DFT results

Task: estimate the r²SCAN+rVV10 result for (0001)-oriented wurtzite Al₀.₆₇Sc₀.₃₃N sandwiched between bottom Mo(110) and top Al(111) in short circuit (8 cation planes thick, ordered alloy with zigzag chains of the rarer cation, bcc Mo and fcc Al strained to fit the film, abrupt single-domain model, polarized toward the top interface, at the interface that the polarization points away from) (remark: not checked against measurements).
Answer: density of atomic contacts across the interface between film-side N and electrode-side Mo 19.3 per nm², shortest N(film)–Mo(electrode) distance 2.07 Å, average length of interfacial contacts between N atoms of the film and Mo atoms of the electrode 2.33 Å, density of atomic contacts across the interface between film-side Al and electrode-side Mo 13.3 per nm², shortest Al(film)–Mo(electrode) distance 2.66 Å and average length of interfacial contacts between Al atoms of the film and Mo atoms of the electrode 2.92 Å